When rutile IrO₂ (uniaxially strained by -1% along [110]) is calculated with SevenNet-0 (machine-learned potential), the energy relative to the unstrained cell is 0.944 meV/atom and the uniaxial stress, positive in tension is -2.748 GPa.
We ran EAM (force field) on rhombohedral TaW₄ [R3̄m] (+2% biaxial (112̄0) strain at constant perpendicular cell length) and found that its energy relative to the unstrained cell is 24.88 meV/atom and its mean in-plane stress, positive in tension is 11.68 GPa.